When the first transition state in the aqueous cleavage of the B-O bond of B(OH)2-OSi(OH)3 (a cluster model of borosilicate glass) by HF (2 further explicit waters, etchant at 1 mol/L, associative path; at this point: B-F forms and H transfer) is calculated with ωB97M-V/SMD//B3LYP-D4, the B-O Wiberg bond order (bond to the leaving group) is 0.87, the intrinsic atomic orbital partial charge on the central boron atom is 0.94 e, the leaving-oxygen IAO charge is -0.88 e and the WBI of the forming B–F bond is 0.30.